Computed values

When a near-interface Ge dangling bond with two Si and one Ge back-bonds at SiO2 on strain-relaxed Si0.75Ge0.25(001) (0.9 Å into the Si0.75Ge0.25 from interface 1, total charge +1, reaction: Ge-H + H on an anion → bare Ge + H2) is calculated with HSE06 hybrid DFT (remark: one path at one site in one model; the reactants have a lower arrangement; this method missed its lab check), the forward barrier is 0.32 eV and the reaction energy (final less initial state) is -0.12 eV.
We ran r2SCAN meta-GGA on an O atom (neighbours Ga at 1.86 Å (which has 3 O), Ga at 1.89 Å (4 O), Ga at 2.05 Å (5 O); 1.7 Å from the defect) at an O vacancy (charge +1; the missing O was bonded to 3 Ga; nearest metals Ga at 1.7 Å, Ga at 1.7 Å, Ga at 1.8 Å, Ga at 3.7 Å and Ga at 3.7 Å) in Ga2O3 in the amorphous state (remark: a learned potential made the glass; this form is never the stable one in HSE06) and found that its net s spin on the atom (in its PAW sphere) is 0.008 electrons and its net p spin on the atom (in its PAW sphere) is 0.076 electrons.
When an In atom (bonded to 5 O; 3.91 Å from the defect) at an O vacancy holding one H (charge +1; as H on metal; the missing O was bonded to 2 In and 1 Ga; nearest metals In at 2.0 Å, In at 2.4 Å, Ga at 2.4 Å, Ga at 3.2 Å and Zn at 3.5 Å) in amorphous multicomponent oxide with In, Ga and Zn cations in a mole ratio of 3:1:2 is calculated with HSE06 on r²SCAN geometries (remark: such values missed their lab check, which had only other elements; a learned potential made the glass; the sign means little, as η is near 1), the quadrupole coupling C_Q of ¹¹⁵In is 149 MHz.
When B incorporated on the Si sublattice (BSi) in 4H-CSi (P6_3mc, #186) (4H polytype, charge -1, C3v symmetry, local vibrational mode: the 2nd highest of 3, 2-fold degenerate, in a phonon gap) is calculated with r2SCAN meta-GGA (remark: its lab check passed, but had no case like this), the harmonic wavenumber is 668 cm-1 and the harmonic wavenumber (¹⁰B in place of ¹¹B at the defect's B) is 674 cm-1.
When a Zn atom (neighbours O at 1.91, 1.95, 1.97 and 2.07 Å; nearest metal Ga at 2.98 Å; 3.6 Å from the defect) at an O vacancy holding one H (charge 0; as H on metal; the missing O was bonded to 2 Ga and 1 Zn; nearest metals Zn at 1.6 Å, Ga at 1.9 Å, Ga at 2.2 Å, Zn at 3.3 Å and Zn at 3.6 Å) in amorphous gallium zinc oxide with an atomic Ga:Zn ratio of 2:1 is calculated with LAK on r²SCAN geometries (remark: a learned potential made the glass; this form is never the stable one in HSE06), the net s spin on the atom (in its PAW sphere) is -0.003 electrons, the net p spin on the atom (in its PAW sphere) is -0.002 electrons and the net d spin on the atom (in its PAW sphere) is 0.002 electrons.
When B on Si's site next to Te on Si's site in diamond cubic Si (Fd-3m) (in its lowest form at each charge) is calculated with HSE06 hybrid DFT (remark: a charge isn't stable at this strain), the transition level above the valence band top at -2% biaxial strain in the (001) plane in the most favourable orientation (+1/0) is 0.892 eV and the transition level above the valence band top at +2% biaxial strain in the (001) plane in the most favourable orientation (+1/0) is 0.853 eV.
When a Si dangling bond (backed by three Si, a model of the Pb1 centre) near the interface of Si4O5N2 on Si(001) (1.0 Å into the Si from interface 2, total charge 0, reaction: Si-H → bare Si + H in a nearby bond) is calculated with r²SCAN + harmonic transition-state theory (remark: one path at one site in one model; the products have a lower arrangement; only H's modes are counted; no tunnelling; the same calculation in HSE06 missed its lab check), the kinetic isotope effect on the reverse rate, hydrogen over deuterium (at 125 °C) is 2.0 and the kinetic isotope effect on the reverse rate, hydrogen over deuterium (at 400 °C) is 1.6.
When CH on Ni(111) (A = 0.85 nm²) is calculated with rev-vdW-DF2, the work function (14.2 per nm²) is 3.61 eV, the mean Bader charge per adsorbate (14.2 per nm²) is -0.33 e, the work function (15.3 per nm²) is 3.49 eV, the mean Bader charge per adsorbate (15.3 per nm²) is -0.32 e, the work function (16.5 per nm²) is 3.31 eV and the mean Bader charge per adsorbate (16.5 per nm²) is -0.31 e.